Calculated properties

We ran HSE06 on a sulfur–bismuth defect pair (S_Si–Bi_Si) in c-Si (charge 0, spin 1/2, about Cs symmetry, nucleus: S with 3 Si at 2.30 to 2.33 Å, part of the defect, 2.33 Å from the atom with the most spin) (remark: probably depends on the cell's size; the isotropic part lacks core polarization) and found that its principal ³³S hyperfine value (smallest in size) is 149 MHz, its principal ³³S hyperfine value (middle in size) is 150 MHz and its principal ³³S hyperfine value (largest in size) is 159 MHz.